Formula, System, Theory, Remark, Y segregation energy relative to the slab centre (negative if favourable) [eV per Y]
a free-standing (-111) film of 6 cation layers cut from monoclinic (P21/c) Hf0.5Zr0.5O2, "Hf and Zr in alternate planes, bare, doped with 1 Y for Hf and 1 interstitial H per 44 Å² cell, dopants in the outermost cation layer", PBEsol on r2SCAN+rVV10 geometries, the same calculation in r2SCAN+rVV10 missed its lab check, -1.561
unsupported 6-cation-layer ZrO2 (-111) slab cleaved from the monoclinic P21/c phase, "unpassivated slab, 2×1 in-plane supercell, 2 Y in place of Zr and 1 missing O per 89 Å², dopants in the second cation plane", r2SCAN+rVV10, this method missed its lab check; includes a move of the O vacancy to the surface, -0.344